HSE06 hybrid DFT gives TiW3(PO4)6 in #1 a calculated least direct gap of 1.26 eV. r2SCAN meta-GGA gives YNi2Te3 in P21/m an interband ε2 (3 eV) of 6.5 and an interband ε2 (5 eV) of 6.0. r2SCAN meta-GGA predicts that TlSrVO4 in #19 has a calculated band gap of 3.45 eV. r2SCAN meta-GGA gives TaCo5Ga4 in #123 a shear modulus of 92.7 GPa, a Young's modulus of 236 GPa, a Poisson ratio of 0.28, a density of 10.2 g/cm³, a hydrostatic bulk modulus of 175 GPa and a universal anisotropy index of 0.46.